{"formula": "PdMoWV", "sg": "#107", "xc": "HISS", "calculated bandgap [eV]": 0.0}